Calculated properties

## H_i defect in amorphous Ga-Zn oxide, cation ratio Ga:Zn = 1:5, averaged over sites, Fermi level at EC, chemical potential from ½H2
HSE06 (relaxed in HSE06) results
remark: a learned potential made the glass; not checked against measurements; some of its traps are shallow in r2SCAN, and may ionise in a larger cell
E_form, charge state -1: 0.41 eV

## Cl on O's site in amorphous In-Ga-Zn oxide (In:Ga:Zn = 2:3:1), at an O site originally bonded to Ga at 1.86 Å, Zn at 2.05 Å, In at 2.10 Å, In at 2.30 Å, Fermi level at the conduction band minimum, against ½Cl2 and ½O2
hybrid DFT (HSE06) results
remark: a learned potential made the glass; not checked against measurements; one site in one model
E_form, charge state +1: 2.50 eV

## CH3C(O)CC(CH)O adsorbate on Mo(110)
rev-vdW-DF2 results
remark: this method missed its lab check
formation energy referenced to gas-phase CH4, H2O and H2: 3.40 eV

## Cl_O in a-InGaZnO4 (cooling rate 3 K/ps), O site with Zn–O = 1.99 Å and In–O = 2.03, 2.05 Å before defect formation, EF = E_CBM, chemical potentials from ½Cl2 and ½O2
hybrid DFT (HSE06) results
remark: a learned potential made the glass; not checked against measurements; one site in one model
E_form, charge state +1: 1.31 eV